{"compound": "TaNbAsP", "space_group": "Pc", "system": "(010) surface, 9.6 Å film", "method": "DFT-PBE", "surface formation energy [J/m²]": 1.93}
{"compound": "Os2P2NCl", "space_group": "Pc, #7", "system": "(010) surface plane, d_slab = 16.8 Å", "method": "SevenNet-l3i5+D3(BJ) (machine-learned potential)", "surface formation energy [J/m²]": 0.28}
{"compound": "ordered ZnSe0.5Te0.25S0.25", "space_group": "I-42m, #121", "system": "(100) surface plane, d_slab = 11.4 Å", "method": "DFT (r2SCAN)", "surface formation energy [J/m²]": 0.90}
{"compound": "α-PbF2", "space_group": "Pnma", "system": "(010) surface, 3.9 Å film", "method": "RPBE", "remark": "doubtful: it includes the strain energy of another functional's geometry", "surface formation energy [J/m²]": 0.06}
{"compound": "Y2HfO5", "space_group": "Cmcm, #63", "system": "(001) surface plane, d_slab = 10.9 Å", "method": "DFT-PBE", "surface formation energy [J/m²]": 1.24}
{"compound": "ordered In0.25Ga0.25Al0.5Sb", "space_group": "Cm, #8", "system": "(010) surface plane, d_slab = 11.0 Å", "method": "PET-OMat-S (machine-learned potential)", "surface formation energy [J/m²]": 0.45}
{"compound": "TiSiO4", "space_group": "Cmmm", "system": "(100) surface, 9.4 Å film", "method": "DFT-PBE", "surface formation energy [J/m²]": 0.69}
{"compound": "RbNaTiF6", "space_group": "F-43m, #216", "system": "(110) surface plane, d_slab = 12.0 Å", "method": "DFT (r2SCAN)", "remark": "doubtful: it includes the strain energy of another functional's geometry", "surface formation energy [J/m²]": 0.32}
{"compound": "Ta2Co", "space_group": "I4/mcm, #140", "system": "(101) surface plane, d_slab = 3.8 Å", "method": "EAM (force field)", "surface formation energy [J/m²]": 2.29}
{"compound": "rutile (titanium(IV) oxide)", "system": "(110) surface plane, d_slab = 6.4 Å", "method": "DFT-PBEsol", "remark": "doubtful: it includes the strain energy of another functional's geometry", "surface formation energy [J/m²]": 0.52, "experiment": "TiO2 (rutile, P42/mnm): mean surface energy = 2.2 J/m² (calorimetry)"}
{"compound": "ordered Mg0.75Hg0.25S0.25Te0.75", "space_group": "P3m1, #156", "system": "(11-20) surface plane, d_slab = 4.5 Å", "method": "DFT-PBEsol", "surface formation energy [J/m²]": 0.26}
{"compound": "Y3Ru", "space_group": "Pnma, #62", "system": "(010) surface plane, d_slab = 13.6 Å", "method": "rev-vdW-DF2", "remark": "doubtful: it includes the strain energy of another functional's geometry", "surface formation energy [J/m²]": 1.15}
{"compound": "ordered Ta0.5Nb0.5P", "space_group": "Pmm2, #25", "system": "(110) surface plane, d_slab = 8.2 Å", "method": "DFT-PBEsol", "surface formation energy [J/m²]": 2.57}
{"compound": "CsCl-type caesium bromide", "system": "(110) surface plane, d_slab = 12.0 Å", "method": "r2SCAN+D3(BJ)", "remark": "doubtful: it includes the strain energy of another functional's geometry", "surface formation energy [J/m²]": 0.23}
{"compound": "LaYO3", "space_group": "P3m1", "system": "(11-20) surface, 5.7 Å film", "method": "DFT-PBE", "surface formation energy [J/m²]": 1.12}
{"compound": "FeRu", "space_group": "Fd-3m", "system": "(001) surface, 3.7 Å film", "method": "PET-OMat-S (machine-learned potential)", "remark": "not the ground state", "surface formation energy [J/m²]": 2.50}
{"compound": "PtNiGeSi", "space_group": "P21/m", "system": "(010) surface, 5.3 Å film", "method": "DFT (LDA)", "remark": "doubtful: it includes the strain energy of another functional's geometry", "surface formation energy [J/m²]": 1.88}
{"compound": "alpha-CsCl", "space_group": "Pm-3m", "system": "(110) surface, 11.5 Å film", "method": "DFT-PBE", "surface formation energy [J/m²]": 0.18}
{"compound": "columbium", "space_group": "Im-3m, #229", "system": "(111) surface plane, d_slab = 8.5 Å", "method": "EAM (force field)", "surface formation energy [J/m²]": 2.48, "experiment": "Nb (Im-3m): mean surface energy = 2.1 J/m² (high temperature, near melting point)"}
{"compound": "chalcopyrite CuGaSe2", "space_group": "I-42d", "system": "(110) surface, 7.9 Å film", "method": "DFT (r2SCAN)", "remark": "doubtful: it includes the strain energy of another functional's geometry", "surface formation energy [J/m²]": 0.43}
{"compound": "VPtNi", "space_group": "Imm2, #44", "system": "(100) surface plane, d_slab = 5.3 Å", "method": "DFT-PBEsol", "surface formation energy [J/m²]": 2.77}
{"compound": "rocksalt lanthanum monosulphide", "system": "(001) surface plane, d_slab = 8.7 Å", "method": "DFT-PBEsol", "surface formation energy [J/m²]": 0.64}
{"compound": "Te5Se", "space_group": "C2, #5", "system": "(100) surface plane, d_slab = 5.8 Å", "method": "DFT (LDA)", "remark": "doubtful: it includes the strain energy of another functional's geometry", "surface formation energy [J/m²]": 0.50}
{"compound": "In", "space_group": "P63/mmc", "system": "(10-10) surface, 8.6 Å film", "method": "DFT (r2SCAN)", "remark": "doubtful: it includes the strain energy of another functional's geometry", "surface formation energy [J/m²]": 0.31, "experiment": "In (I4/mmm): mean surface energy = 0.63 J/m² (generally measured just below melting point)"}
{"compound": "Zr4AgCu", "space_group": "C2/m", "system": "(100) surface, 5.7 Å film", "method": "DFT-PBEsol", "surface formation energy [J/m²]": 2.32}
{"compound": "zinc-blende AlP", "space_group": "F-43m", "system": "(110) surface, 11.6 Å film", "method": "DFT (LDA)", "remark": "doubtful: it includes the strain energy of another functional's geometry", "surface formation energy [J/m²]": 1.12}
{"compound": "ordered Mg0.5Cd0.5Te", "space_group": "R3m, #160", "system": "(11-20) surface plane, d_slab = 11.4 Å", "method": "SCAN", "remark": "doubtful: it includes the strain energy of another functional's geometry", "surface formation energy [J/m²]": 0.34}
{"compound": "ScGaO3", "space_group": "R-3", "system": "(11-20) surface, 5.2 Å film", "method": "SevenNet-l3i5 (machine-learned potential)", "surface formation energy [J/m²]": 1.20}
{"compound": "Ni3Ga4", "space_group": "C2/m, #12", "system": "(001) surface plane, d_slab = 13.7 Å", "method": "DFT-PBE", "remark": "doubtful: it includes the strain energy of another functional's geometry", "surface formation energy [J/m²]": 1.08}
{"compound": "CaBGeP", "space_group": "P4/nmm", "system": "(100) surface, 4.0 Å film", "method": "MACE-MPA-0 (machine-learned potential)", "surface formation energy [J/m²]": 0.58}
{"compound": "YAlN2", "space_group": "P3m1, #156", "system": "(11-20) surface plane, d_slab = 3.4 Å", "method": "DFT-PBE", "remark": "doubtful: it includes the strain energy of another functional's geometry", "surface formation energy [J/m²]": 0.85}
{"compound": "palladium diantimonide", "space_group": "Pa-3, #205", "system": "(001) surface plane, d_slab = 6.5 Å", "method": "AM05", "remark": "doubtful: it includes the strain energy of another functional's geometry", "surface formation energy [J/m²]": 0.77}